First-principles data

PW91 predicts that a 2D form of BiSb₃Se₂Te₂S₂ (remark: doubtful: it includes the strain energy of another functional's geometry) has a ΔE_mix vs. isostructural 2D BiSb₃Se₂Te₄ and 2D BiSb₃Se₂S₄ of -3.035 meV per atom.

SevenNet-0 (machine-learned potential) gives Co₂AgCu (Cm) (remark: doubtful: it relaxed to a cell whose proportions differ from the given one's by over 8%) an incompressibility of 132 GPa.

r²SCAN predicts that B substituting for Al (next to 5 Al and 7 Cu) in Cu3Al4 (C2/m) (1 in 20) (remark: doubtful: it includes the strain energy of another functional's geometry) has an energy of substitution of 1.78 eV.

SevenNet-l3i5 (machine-learned potential) predicts that the (11-20) surface of hexagonal WC (P-6m2) (5.8 Å film) has a surface formation energy of 4.39 J m⁻². As measured, WC (P-6m2) has a mean surface energy of 2.8 J/m².

r²SCAN gives In₄Ga₄As₇P (Pm) a formation enthalpy of -0.40 eV atom⁻¹.

PBE0 gives selenium-site sulfur (site 1 of 3) in nevskite (bismuth monoselenide) (site fraction 1/18) a calculated largest Eg near the Fermi energy of 0.809 eV and a calculated E_LUMO − E_HOMO of 0.809 eV.

PBEsol gives the (001) surface plane of baddeleyite (zirconium(IV) oxide) (10.4-Å-thick slab) a CBM depth below vacuum of 3.53 eV. As measured, ZrO2 (phase not stated) has an electron affinity of 2.5 eV.

LDA predicts that CdZnO₂ (Cmmm) has a formation enthalpy of -1.32 eV atom⁻¹.

r²SCAN gives the (110) surface of Mo6C5 (C2/m) (13.2 Å film) an average DOS within approximately ±0.2 eV of the Fermi level of 0.405 states/eV per atom.

PBE predicts that the Mg₂PBr (112̄0) surface (R3m) (8.5-Å-thick slab) has a mean NN distance of 2.479 Å, an extent of the slab's atomic coordinates along the surface normal of 7.151 Å and a shortest interatomic contact of 2.370 Å.

PBEsol predicts that neutral antimony on the aluminum site (site 5 of 5) in Al₅PAs₃Sb (R3m) (70-atom simulation cell, with respect to the elemental phases) has a formation enthalpy of 2.36 eV.

PBEsol predicts that the Au₃Mg₂ (0001) surface (P3̄m1) (5.6-Å-thick slab) has a calculated VBM–CBM gap of 0.00 eV.

PBEsol predicts that Ag3Pt (Pm-3m) has a V/N of 16.1 Å^3/atom.

LDA gives a 2D form of indium(II) sulfide (P6₃/mmc) (thickness 1 layer) an E_vac − E_VBM of 6.54 eV.

PBE predicts that tantalum-site molybdenum in cubic double perovskite barium yttrium tantalate (site fraction 1/4) (remark: doubtful) has a total magnetic moment per cell of 0.998 μB and a maximum atom-resolved spin moment of 0.732 μB.

LDA predicts that A15 Ti₃Ir has an average DOS within approximately ±0.4 eV of the Fermi level of 1.321 states/eV per atom.